BaCu2F6 in P21/m
functional: r²SCAN
B/G ratio: 2.41
longitudinal wave speed cL: 4.03 km s⁻¹
transverse wave speed cT: 2.08 km s⁻¹
vm: 2.33 km s⁻¹
characteristic Debye temperature Θ: 284 K
minimum lattice thermal conductivity: 0.76 W/(m K)

RaCoAm2S5 in I4/mcm
functional: r²SCAN
N(EF) with SOC: 0.91 per eV per atom

Mg3PtAu2Ga3 in P-62m
functional: r²SCAN
elastic stiffness constant C11: 152 GPa
elastic stiffness constant C12: 88.2 GPa
elastic stiffness constant C13: 80.6 GPa
elastic stiffness constant C33: 88.3 GPa
elastic stiffness constant C44: 43.2 GPa

V2FeRh in P4/mmm
functional: r²SCAN
D(EF): 0.90 per eV per atom

CsThSe2Cl in P21/m
functional: r2SCAN+rVV10
energy offset between the first and second valence bands: 0.10 eV

MgHfZn4 in P6/mmm
functional: r²SCAN
volume per atom: 17 Å^3/atom

ThCd2Pb in P4/mmm
functional: r²SCAN
Pb 6s electron count per atom (filled states): 1.6
barycentre of the filled part of the Pb 6s band referenced to the Fermi energy: -8.78 eV
Pb 6p electron count per atom (filled states): 3.0
barycentre of the filled part of the Pb 6p band referenced to the Fermi energy: -2.41 eV

ZrW5Mo6 in Immm
functional: r²SCAN
bare intraband plasma frequency ħω_p: 6.14 eV
lowest of the three principal unscreened plasma energies: 5.84 eV
lowest plasmon energy: 15.25 eV
plasmonic FOM (−Re ε/Im ε) at 633 nm: 0.08
absorptance averaged over the solar spectrum in the opaque limit: 35 %
daylight transmission at 10 nm thickness: 18 %

Ag9Zn2In in P4/mmm
functional: r²SCAN
average Bader volume per Ag atom: 17.7 Å³
average Bader volume per Zn atom: 13.9 Å³
average Bader volume per In atom: 18.1 Å³

GdCo2Ge2 in I4/mmm
functional: r²SCAN
average Bader charge of Gd: 1.57 e
average Bader charge of Co: -0.28 e
average Bader charge of Ge: -0.51 e

PdAg6Zn10 in P-31m
functional: r²SCAN
R(450 nm): 69 %
R(550 nm): 68 %
R(633 nm): 76 %
R(650 nm): 76 %

CaAu4Zn2Al in R-3m
functional: r²SCAN
calculated band gap: 0.0 eV

LiRuF6 in R-3
functional: r²SCAN
formation energy per atom: -2.3 eV atom⁻¹

YAu3Al7 in R-3c
functional: r²SCAN
remark: metallic, and in good metals electrons carry most of the heat
B/G ratio: 1.62
longitudinal wave speed cL: 5.30 km s⁻¹
transverse wave speed cT: 3.09 km s⁻¹
vm: 3.42 km s⁻¹
characteristic Debye temperature Θ: 390 K
minimum lattice thermal conductivity: 0.93 W/(m K)

Zr2Mn in C2/m
functional: r²SCAN
average Bader volume per Zr atom: 20.1 Å³
average Bader volume per Mn atom: 21.7 Å³

Ta14VW in Cmmm
functional: r²SCAN
net spin moment: 0.0 Bohr magnetons per atom

La2Pd6Ge in R-3m
functional: r²SCAN
remark: metallic, and in good metals electrons carry most of the heat
B/G ratio: 3.38
longitudinal wave speed cL: 4.20 km s⁻¹
transverse wave speed cT: 1.94 km s⁻¹
vm: 2.18 km s⁻¹
characteristic Debye temperature Θ: 243 K
minimum lattice thermal conductivity: 0.63 W/(m K)

Ca3Sm2PuN6 in C2/m
functional: r²SCAN
nearest-neighbour bond length d(Pu–N): 2.12 Å
nearest-neighbour bond length d(Sm–N): 2.46 Å
nearest-neighbour bond length d(Ca–N): 2.49 Å

Ba2SnS4 in P21/m
functional: r2SCAN+rVV10
electron effective mass mn* (density of states): 0.58 mₑ
Nc at 300 K: 1.1e+19 per cm³
energy difference between the first and second conduction bands: 0.43 eV
mh: 0.73 mₑ
hole density-of-states effective mass: 1.8 mₑ
300 K effective density of valence-band states NV: 5.8e+19 per cm³

TaNi2Al5 in I4/mmm
functional: r²SCAN
nearest-neighbour bond length d(Ni–Al): 2.40 Å
nearest-neighbour bond length d(Ta–Al): 2.79 Å

Ca2Cu(PO4)2 in P-1
functional: r2SCAN+U
VBM offset between the two spin channels: 0.40 eV
absolute difference between majority- and minority-spin CBM energies: 2.69 eV

EuAcS2 in P4/mmm
functional: r2SCAN+rVV10
Fermi-level DOS projected onto Eu 5d orbitals (per eV per Eu atom): 0.37
Fermi-level DOS projected onto Eu 4f orbitals (per eV per Eu atom): 0.14
Fermi-level DOS projected onto Ac 6d orbitals (per eV per Ac atom): 0.53
Fermi-level DOS projected onto Ac 5f orbitals (per eV per Ac atom): 0.091
Fermi-level DOS projected onto S 3p orbitals (per eV per S atom): 0.037

Sc2Pt12Ge7 in P-6
functional: r²SCAN
calculated band gap including spin-orbit coupling: 0.00 eV

CaTa4S8 in P63/mmc
functional: r²SCAN
imaginary part of the dielectric constant due to interband transitions at 3 eV: 6.6
imaginary part of the dielectric constant due to interband transitions at 5 eV: 8.0

LiTlMoF6 in C2
functional: r2SCAN+U
me*: 13.00 mₑ

Eu3In2P4 in Pnnm
functional: r2SCAN+rVV10
Eu 5d electron count per atom (filled states): 1.6
Eu 4f electron count per atom (filled states): 6.9
barycentre of the filled part of the Eu 4f band referenced to the Fermi energy: -0.42 eV
In 5s electron count per atom (filled states): 0.9
barycentre of the filled part of the In 5s band referenced to the Fermi energy: -7.26 eV
In 5p electron count per atom (filled states): 1.7

C20H24N2O14Rb2 in P-1
functional: r2SCAN+rVV10
G-modulus: 6.8 GPa
elastic modulus (E): 18.4 GPa
lateral contraction ratio ν: 0.35
theoretical density: 1.92 g/cm^3
bulk modulus of elasticity: 17.7 GPa
universal anisotropy factor AU: 2.4

Sc6SiSe5 in C2/m
functional: r²SCAN
real part ε1 of the complex permittivity for 633 nm light: 3.0
ε″(633 nm): 4.3

ordered Zr0.5Ti1.5Se3 in R-3
functional: r²SCAN
fractional change in magnetic moment per fractional change in volume: 4.63
bulk modulus of elasticity: 57.1 GPa

CdTeAt in C2/m
functional: HSE06
calculated Eg^dir: 1.81 eV
calculated band gap including spin-orbit coupling: 1.33 eV
calculated direct band gap with SOC: 1.44 eV

Cs2Tl3AgF12 in R-3m
functional: r²SCAN
electron effective mass mn* (density of states): 0.64 mₑ
Nc at 300 K: 1.3e+19 per cm³
energy difference between the first and second conduction bands: 2.37 eV
hole density-of-states effective mass: 25 mₑ
300 K effective density of valence-band states NV: 3.1e+21 per cm³
energy offset between the first and second valence bands: 0.00 eV

Ca2AuGa7 in P-4m2
functional: r²SCAN
ħω_p: 4.85 eV
√⟨v_F²⟩: 8.81 ×10⁵ m/s
ρ0 × λ: 19.5 ×10⁻¹⁶ Ω m²
lowest plasma frequency ωp: 2.45 eV
maximum plasma frequency: 5.68 eV
ρ × λ (best axis): 14.6 ×10⁻¹⁶ Ω m²